cubic NiHfF6 [Fm-3m] | r2SCAN+U | m_e* (DOS): 44 m_0 | N_C (300 K): 7.3e+21 cm⁻³ | energy of the next same-spin conduction band above the lowest conduction band: 0.00 eV | hole eff. mass: 15 m_0 | density-of-states mass m_d* for holes: 33 m_0 | N_v at 300 K: 4.7e+21 cm⁻³